First-principles data

According to HSE06, Zr at the Al position adjacent to Si at the Al position in wurtzite AlN (charge +1, spin 1/2, about C1 symmetry, nucleus: Al with 4 N at 1.87 to 1.92 Å, 2.99 Å from the atom with the most spin) (remark: the isotropic part lacks core polarization) has an isotropic ²⁷Al HFCC of 24.4 MHz and a ²⁷Al dipolar hyperfine coupling b (A_∥ = a_iso + 2b) of -0.35 MHz.